DFT results

optB86b-vdW gives a (101̄0)-oriented surface of TiCu₂ (P6/mmm) (10.9 Å thick) a work function of 4.90 eV.

PET-MAD-S 1.6 (machine-learned potential) gives a (100)-oriented surface of Hf₂Zr₃Rh₃ (Immm) (5.1 Å thick) a surface energy of 2.40 J/m2.

DFT-r2SCAN predicts that a (001)-oriented surface of Pt₆Cu₅Sb (Immm) (11.9 Å thick) has a density of states within about 0.2 eV of the Fermi level of 0.429 states/eV per atom.

OFR2 gives Y2CoZn (P4/mmm) (remark: doubtful: it includes the strain energy of another functional's geometry) an energy of formation of -0.28 eV/atom.

vdW-DF3-opt1 gives a (100)-oriented surface of Ti₂Mo₂N₃ (I4/mmm) (10.5 Å thick) (remark: doubtful: it includes the strain energy of another functional's geometry) a surface energy of 2.05 J/m2.

DFT-HSE06 predicts that Tl₄InBr₅ (I4/m) has a calculated band gap of 2.60 eV.

DFT (LDA) predicts that a 2D slab of Zr₃VS₈ (R3̄m) (1L) has a net moment of 0.08 μB/atom.

DFT-r2SCAN gives a neutral Nb vacancy in Nb2RuIr9 (P4/mmm) (48-atom cell, from the pure elements) (remark: doubtful) a defect formation energy of 3.86 eV.

DFT-HSE06 predicts that a (0001)-oriented surface of MgNi₂Cu₃ (R3̄m) (12.5 Å thick) (remark: doubtful) has a density of states within about 0.2 eV of the Fermi level of 0.470 states/eV per atom.

DFT-r2SCAN predicts that Pb₈Sn₂SeS₅Te₄ (Amm2) has a hole mass (harmonic mean over directions) of 0.211 m_e.

SCAN gives K incorporated on the Sr sublattice (K_{Sr}) in SrAu₄In (F4̄3m) (25% K doping) (remark: doubtful: the k-mesh, or the interpolation on it, may be too coarse) a reflectance at 589 nm of 65.98 %, a refractive index at 589 nm of 2.151 and an extinction coefficient at 589 nm of 3.920.

PET-OMAD-S (machine-learned potential) predicts that a (112̄0)-oriented surface of Pd₂AgCuIn (R3m) (4.3 Å thick) has a surface energy of 1.21 J/m2.

DFT-HSE06 gives a (101̄0)-oriented surface of Au₂Cu₃In (P6̄2m) (8.5 Å thick) (remark: doubtful: it includes the strain energy of another functional's geometry) a surface energy of 1.06 J/m2.

HISS predicts that HgZn₂S₃ (R3) has a calculated widest gap near the Fermi level of 2.532 eV and a calculated gap between filled and empty levels of 2.532 eV.

r2SCAN+rVV10 gives a neutral Fe vacancy (V_{Fe}) (site 4 of 4) in Fe₄Co₅Ni₇ (P2/m) (32 atoms per supercell, pure elements as reference) (remark: doubtful: it includes the strain energy of another functional's geometry) a defect formation energy of 2.42 eV.

DFT-r2SCAN gives a neutral Pd-on-Sn antisite (Pd_{Sn}) (6-fold site) in PdAu₃In₃Sn₃ (P3m1) (30 atoms/cell) a mean outward shift of the defect site's first shell of neighbours of 0.109 Å and a largest shift of a host atom of 0.294 Å.

DFT-PBEsol gives Sr2CaRuO6 (Fm-3m) (remark: not the ground state) an energy of formation of -2.21 eV/atom.

AM05 gives As incorporated on the Al sublattice (As_{Al}) (next to 2 Al and 10 Pt) in Pt₅Al₃ (Pbam) (on 1 of 12 sublattice sites) (remark: doubtful: it includes the strain energy of another functional's geometry) a substitution energy of 2.79 eV.

optPBE-vdW predicts that a (010)-oriented surface of Th₂Al₂C₃ (Pnnm) (11.5 Å thick) (remark: doubtful: it includes the strain energy of another functional's geometry) has a surface energy of 2.16 J/m2.

DFT-r2SCAN predicts that Ru incorporated on the Cd sublattice (Ru_{Cd}) in CdTe (on 1 of 16 sublattice sites) has a calculated widest gap near the Fermi level of 0.486 eV and a calculated gap between filled and empty levels of 0.000 eV. Experiment gives undoped CdTe (F-43m) a band gap of 1.45 eV (bulk).

TPSS predicts that Y₂Sb₄O₈BrCl (I4/mmm) has a hole mass (harmonic mean over directions) of 0.723 m_e.

DFT-r2SCAN predicts that a (100)-oriented surface of CdHgZn₃Se₅ (Imm2) (8.2 Å thick) (remark: doubtful: it includes the strain energy of another functional's geometry) has a surface energy of 0.34 J/m2.

DFT-r2SCAN predicts that Cr incorporated on the Ir sublattice (Cr_{Ir}) in tetragonal VIr (on 1 of 16 sublattice sites) has a lattice constant a of 2.745 Å, a lattice constant c of 3.638 Å, a mean distance from the doped site to its 12 nearest neighbours of 2.724 Å and a change in volume per atom of 0.440 %.

DFT-PBEsol predicts that a (100)-oriented surface of Ti₄CoCu₃ (I4mm) (6.4 Å thick) has a surface energy of 1.98 J/m2.